{"compound": "clean Co(0001)", "system": "C atom (in CO; bonded to O, and to Co of the surface) of the adsorbed product of the step CCTBA → CO* + C11H10Co2O5* (CCTBA dissociates at its Co-C bond), at a coverage of 1.19/nm²", "method": "RPBE ΔSCF on r²SCAN+rVV10 geometries", "remark": "its lab check passed, but had no case like this; the product may have lower forms", "core-level C 1s binding energy (from the Fermi level, calibrated to one measured line) [eV]": 285.55}
{"compound": "OSiMe3- and OH-terminated amorphous SiO2 (2.1 and 2.1 per nm², respectively)", "system": "C atom (in C4H8O; bonded to 3 H and C) of reacted butanal (turned into C5H11O (with CH3 from the slab, on Si)), at a coverage of 0.69/nm²", "method": "r²SCAN ΔSCF on r²SCAN+rVV10 geometries", "remark": "its lab check passed, but had no case like this; one small patch, and a learned potential made the glass; the surface is metastable, as it has a lower form; other products may be lower", "core-level C 1s binding energy (from the vacuum level of the adsorbate-free surface, calibrated to one measured line) [eV]": 289.50}
{"compound": "clean α-Al2O3(0001)", "system": "C atom (bonded to 2 H, N and C; 3.3 Å above the adsorbate-free surface's top heavy atom; one of 2 alike) of intact adsorbed Ta(NtBu)(NEt2)3, at a coverage of 0.73/nm²", "method": "HSE06 ΔSCF on r²SCAN+rVV10 geometries", "remark": "its lab check passed, but had no case like this; partly dissociated, with a bond stretched by over 18%", "core-level C 1s binding energy (from the vacuum level of the adsorbate-free surface, calibrated to one measured line) [eV]": 290.79}
{"compound": "m-ZrO2(010) with TiN(001) top and bottom electrodes and 5.5 additional O atoms per nm²", "system": "added C atom (bonded to 5 Ti at 2.08 to 2.17 Å; in the electrode's outer plane) at C on N's site (in the electrode's outer plane) in a stack", "method": "LAK ΔSCF on r²SCAN geometries", "remark": "atoms' shifts narrowly missed their lab check; one small model of the interface; the oxide's binding energies are probably too high", "core-level C 1s binding energy (from the Fermi level, calibrated to one measured line) [eV]": 281.70}
{"compound": "clean β-Si3N4(10-10) surface", "system": "C atom (in C6H6N; bonded to H and 2 C, and to Si of the surface) of reacted aniline (split into C6H6N (on Si) and H (on N)), at a coverage of 0.76/nm²", "method": "r²SCAN ΔSCF on r²SCAN+rVV10 geometries", "remark": "its lab check passed, but had no case like this; other products may be lower; less sure, as electrons probably drifted into a level that the hole pulls down", "core-level C 1s binding energy (from the vacuum level of the adsorbate-free surface, calibrated to one measured line) [eV]": 291.46}
{"compound": "hydroxyl-covered anatase TiO2(001) with a terminal OH density of 4.7 × 10¹⁴ cm⁻²", "system": "C atom (in C12H30N3Ti; bonded to 2 H, N and C; one of 6 alike) of the adsorbed product of the step O-H* + Ti(NEt2)4 → O-Ti(NEt2)3* + HNEt2, at a coverage of 0.78/nm²", "method": "HSE06 ΔSCF on r²SCAN+rVV10 geometries", "remark": "its lab check passed, but had no case like this; the real surface's full reconstruction is left out; the product may have lower forms", "core-level C 1s binding energy (from the vacuum level of the adsorbate-free surface, calibrated to one measured line) [eV]": 290.69}
{"compound": "(2×2) phase of fcc-site O on Ir(111) at 1/4 ML coverage", "system": "C atom (in C3H9AlN; bonded to 3 H and N; one of 3 alike) of reacted AlH3(NMe3) (split into C3H11AlN (on Ir and O) and H (on Ir)), at a coverage of 0.98/nm²", "method": "RPBE ΔSCF on r²SCAN+rVV10 geometries", "remark": "its lab check passed, but had no case like this; other products may be lower; the hole is probably overscreened in this small cell", "core-level C 1s binding energy (from the Fermi level, calibrated to one measured line) [eV]": 286.98}
{"compound": "hydroxylated wurtzite ZnO(0001), with 5.6 bridging OH per nm²", "system": "C atom (in C6H15InN; bonded to 3 H and N; one of 2 alike) of the adsorbed product of the step O-H* + InMe2(dmp) → O-InMe(dmp)* + CH4 (dmp = 3-dimethylaminopropyl), coverage 0.92 per nm²", "method": "PBEsol ΔSCF on r²SCAN+rVV10 geometries", "remark": "its lab check passed, but had no case like this; the slab has an unscreened polarization field; the slab's own field lowers the top's lines by roughly 0.2 eV against the substrate's; the product may have lower forms", "core-level C 1s binding energy (from the vacuum level of the adsorbate-free surface, calibrated to one measured line) [eV]": 289.31}
{"compound": "clean Cu(111)", "system": "C atom (in C8H13Pt; bonded to 3 H and C) of the adsorbed product of the step Pt(MeCp)Me3 → Pt(MeCp)Me2* + Me*, at a coverage of 1.14/nm²", "method": "RPBE ΔSCF on r²SCAN+rVV10 geometries", "remark": "its lab check passed, but had no case like this; the product may have lower forms; the hole is probably overscreened in this small cell; a charge-transfer final state, so the main line may lie higher", "core-level C 1s binding energy (from the Fermi level, calibrated to one measured line) [eV]": 285.61}
{"compound": "bare (100)-oriented germanium surface with asymmetric dimers in a primitive (2×2) pattern", "system": "C atom (bonded to 3 H and Al; one of 2 alike) of intact adsorbed AlMe2Cl, at a coverage of 0.78/nm²", "method": "PBEsol ΔSCF on r²SCAN+rVV10 geometries", "remark": "its lab check passed, but had no case like this; at best metastable, as a reacted form is lower", "core-level C 1s binding energy (from the vacuum level of the adsorbate-free surface, calibrated to one measured line) [eV]": 288.14}
{"compound": "bare Ta(110)", "system": "C atom (bonded to 3 H and C) of intact adsorbed EtOH, coverage 0.81 per nm²", "method": "r²SCAN ΔSCF on r²SCAN+rVV10 geometries", "remark": "at best metastable, as a reacted form is lower", "core-level C 1s binding energy (from the Fermi level, calibrated to one measured line) [eV]": 285.53}
{"compound": "clean h-La2O3(0001) surface", "system": "C atom (in C2H5S; bonded to 3 H and C) of reacted EtSH (split into C2H5S (on La) and H (on O)), at a coverage of 0.83/nm²", "method": "HSE06 ΔSCF on r²SCAN+rVV10 geometries", "remark": "its lab check passed, but had no case like this; other products may be lower; a little less sure, as it converged slowly", "core-level C 1s binding energy (from the vacuum level of the adsorbate-free surface, calibrated to one measured line) [eV]": 289.50}
{"compound": "clean (100) facet of the cubic polymorph of TaN (distorted structure)", "system": "C atom (bonded to 3 H and C; one of 2 alike) of intact adsorbed acetone, at a coverage of 0.65/nm²", "method": "RPBE ΔSCF on r²SCAN+rVV10 geometries", "remark": "its lab check passed, but had no case like this; the thin slab distorts; the surface is metastable, as it has a lower form; the slab is probably too thin, so it may be 0.4 eV off", "core-level C 1s binding energy (from the Fermi level, calibrated to one measured line) [eV]": 284.75}
{"compound": "Ru(0001) with one hcp-bound O atom per four top-layer Ru atoms (2×2 periodicity)", "system": "C atom (in CH3O; bonded to 3 H and O) of the adsorbed product of the step MeOH → OMe* + H* (MeOH dissociates at a bond to H), at a coverage of 0.99/nm²", "method": "r²SCAN ΔSCF on r²SCAN+rVV10 geometries", "remark": "the product may have lower forms", "core-level C 1s binding energy (from the Fermi level, calibrated to one measured line) [eV]": 285.80}
{"compound": "bare m-HfO2(-111) surface", "system": "C atom (in C2H6N; bonded to 3 H and N; one of 2 alike) of the adsorbed product of the step Sn(NMe2)4 → Sn(NMe2)3* + NMe2*, at a coverage of 0.76/nm²", "method": "HSE06 ΔSCF on r²SCAN+rVV10 geometries", "remark": "its lab check passed, but had no case like this; the product may have lower forms", "core-level C 1s binding energy (from the vacuum level of the adsorbate-free surface, calibrated to one measured line) [eV]": 289.98}
{"compound": "Si0.5Ge0.5(100)-(2×1) with the dangling bond of every dimer atom saturated by one Cl", "system": "C atom (bonded to H and 2 C; one of 5 alike) of intact adsorbed aniline, at a coverage of 0.82/nm²", "method": "r²SCAN ΔSCF on r²SCAN+rVV10 geometries", "remark": "one random arrangement of the alloy", "core-level C 1s binding energy (from the vacuum level of the adsorbate-free surface, calibrated to one measured line) [eV]": 290.33}
{"compound": "bare TiN(100) surface", "system": "C atom (in C6H14N; bonded to 3 H and C; one of 4 alike) of the adsorbed product of the step SiH3(NiPr2) → SiH3* + NiPr2*, at a coverage of 0.86/nm²", "method": "RPBE ΔSCF on r²SCAN+rVV10 geometries", "remark": "its lab check passed, but had no case like this; the product may have lower forms; the hole is probably overscreened in this small cell", "core-level C 1s binding energy (from the Fermi level, calibrated to one measured line) [eV]": 285.30}
{"compound": "clean Mo(110)", "system": "C atom (bonded to 3 H and C) of intact adsorbed Si(nPr)(OMe)3, at a coverage of 0.65/nm²", "method": "RPBE ΔSCF on r²SCAN+rVV10 geometries", "remark": "its lab check passed, but had no case like this; at best metastable, as a reacted form is lower; a charge-transfer final state, so the main line may lie higher", "core-level C 1s binding energy (from the Fermi level, calibrated to one measured line) [eV]": 286.39}
{"compound": "hydroxylated rutile SnO2(110) with 4.7 terminal and 4.7 bridging OH per nm²", "system": "C atom (in C2H5O; bonded to 2 H, O and C) of the adsorbed product of the step OH* + EtOH → OEt* + H2O, at a coverage of 0.78/nm²", "method": "HSE06 ΔSCF on r²SCAN+rVV10 geometries", "remark": "its lab check passed, but had no case like this; the product may have lower forms", "core-level C 1s binding energy (from the vacuum level of the adsorbate-free surface, calibrated to one measured line) [eV]": 291.06}
{"compound": "(10-10) surface of AlN with one NH2 group bound to each outermost aluminum atom and one hydrogen atom to each outermost nitrogen atom", "system": "C atom (bonded to 3 H and Ga; C-Ga 2.00 Å; one of 2 alike) of intact adsorbed GaMe3, at a coverage of 1.08/nm²", "method": "HSE06 ΔSCF on r²SCAN+rVV10 geometries", "remark": "its lab check passed, but had no case like this", "core-level C 1s binding energy (from the vacuum level of the adsorbate-free surface, calibrated to one measured line) [eV]": 287.47}
{"compound": "bare monoclinic ZrO2(-111)", "system": "C atom (bonded to 2 F and 2 C; one of 4 alike) of intact adsorbed octafluorocyclobutane, coverage 0.75 per nm²", "method": "r²SCAN ΔSCF on r²SCAN+rVV10 geometries", "remark": "its lab check passed, but had no case like this", "core-level C 1s binding energy (from the vacuum level of the adsorbate-free surface, calibrated to one measured line) [eV]": 296.70}
{"compound": "bare Al(111)", "system": "C atom (bonded to H, 2 C and Co; one of 2 alike) of intact adsorbed CoCp(CO)2, coverage 0.91 per nm²", "method": "PBEsol ΔSCF on r²SCAN+rVV10 geometries", "remark": "its lab check passed, but had no case like this; partly dissociated, with a bond stretched by over 18%", "core-level C 1s binding energy (from the Fermi level, calibrated to one measured line) [eV]": 284.35}
{"compound": "bare MgO(100)", "system": "C atom (bonded to 3 H and C; one of 4 alike) of intact adsorbed Si(OEt)4, coverage 0.71 per nm²", "method": "HSE06 ΔSCF on r²SCAN+rVV10 geometries", "remark": "its lab check passed, but had no case like this", "core-level C 1s binding energy (from the vacuum level of the adsorbate-free surface, calibrated to one measured line) [eV]": 289.67}
{"compound": "clean Rh(111)", "system": "C atom (bonded to O and Co, and to Rh of the surface; one of 4 alike) of intact adsorbed dicobalt hexacarbonyl tert-butylacetylene, at a coverage of 1.01/nm²", "method": "PBEsol ΔSCF on r²SCAN+rVV10 geometries", "remark": "its lab check passed, but had no case like this; partly dissociated, with a bond stretched by over 18%; at best metastable, as a reacted form is lower", "core-level C 1s binding energy (from the Fermi level, calibrated to one measured line) [eV]": 285.56}
{"compound": "bare W(110)", "system": "C atom (in C2H6Ga; bonded to 3 H and Ga, and to W of the surface) of the adsorbed product of the step GaMe3 → GaMe2* + Me*, coverage 0.88 per nm²", "method": "PBEsol ΔSCF on r²SCAN+rVV10 geometries", "remark": "its lab check passed, but had no case like this; the product may have lower forms", "core-level C 1s binding energy (from the Fermi level, calibrated to one measured line) [eV]": 283.50}
{"compound": "bare InP(110) surface", "system": "C atom (in C2H6Al; bonded to 3 H and Al; C-Al 1.95 Å) of the adsorbed product of the step AlMe3 → AlMe2* + Me*, at a coverage of 0.68/nm²", "method": "r²SCAN ΔSCF on r²SCAN+rVV10 geometries", "remark": "its lab check passed, but had no case like this; the product may have lower forms", "core-level C 1s binding energy (from the vacuum level of the adsorbate-free surface, calibrated to one measured line) [eV]": 288.27}
{"compound": "bare GaN(10-10)", "system": "C atom (in C2H7Si; bonded to 3 H and Si; one of 2 alike) of reacted SiHMe3 (split into C2H7Si (on N) and CH3 (on Ga)), coverage 1.01 per nm²", "method": "HSE06 ΔSCF on r²SCAN+rVV10 geometries", "remark": "its lab check passed, but had no case like this; other products may be lower", "core-level C 1s binding energy (from the vacuum level of the adsorbate-free surface, calibrated to one measured line) [eV]": 289.28}
{"compound": "bare RuAl(110) surface", "system": "C atom (bonded to H and 2 C, and to Ru of the surface; one of 5 alike) of intact adsorbed NiCp2, at a coverage of 1.00/nm²", "method": "RPBE ΔSCF on r²SCAN+rVV10 geometries", "remark": "its lab check passed, but had no case like this; partly dissociated, with a bond stretched by over 18%", "core-level C 1s binding energy (from the Fermi level, calibrated to one measured line) [eV]": 284.02}
{"compound": "C-type (bixbyite) In2O3(111) without adsorbates", "system": "C atom (bonded to 2 H, N and C; C-N 1.46 Å, C-C 1.53 Å; one of 3 alike) of intact adsorbed Hf(NEtMe)4, at a coverage of 0.56/nm²", "method": "PBEsol ΔSCF on r²SCAN+rVV10 geometries", "remark": "its lab check passed, but had no case like this", "core-level C 1s binding energy (from the vacuum level of the adsorbate-free surface, calibrated to one measured line) [eV]": 290.87}
{"compound": "orthorhombic Hf0.5Zr0.5O2 slab between the (111) surfaces of two TiN electrodes, with a further 5.6 O atoms per square nanometre", "system": "added C atom (bonded to 6 Ti at 2.05 to 2.10 Å; 1.1 Å into the electrode from the electrode's outer plane that the polarization points towards) at C on N's site (1.1 Å into the electrode from the electrode's outer plane that the polarization points towards) in a stack", "method": "PBEsol ΔSCF on r²SCAN geometries", "remark": "atoms' shifts narrowly missed their lab check; one small model of the interface; the oxide has a head-to-head domain wall", "core-level C 1s binding energy (from the Fermi level, calibrated to one measured line) [eV]": 282.79}
{"compound": "(110) surface of GaAs with one OH group bound to each outermost gallium atom and one hydrogen atom to each outermost arsenic atom", "system": "C atom (in C2H6Al; bonded to 3 H and Al; one of 2 alike) of the adsorbed product of the step O-H* + AlMe3 → O-AlMe2* + CH4, at a coverage of 0.74/nm²", "method": "r²SCAN ΔSCF on r²SCAN+rVV10 geometries", "remark": "its lab check passed, but had no case like this; the surface is metastable, as it has a lower form; the product may have lower forms", "core-level C 1s binding energy (from the vacuum level of the adsorbate-free surface, calibrated to one measured line) [eV]": 287.51}
{"compound": "clean Si(111)-(2×2) adatom–rest-atom surface", "system": "C atom (bonded to 3 H and N; one of 2 alike) of intact adsorbed SiMe3(NMe2), at a coverage of 0.65/nm²", "method": "PBEsol ΔSCF on r²SCAN+rVV10 geometries", "remark": "its lab check passed, but had no case like this; the real surface's full reconstruction is left out", "core-level C 1s binding energy (from the vacuum level of the adsorbate-free surface, calibrated to one measured line) [eV]": 291.48}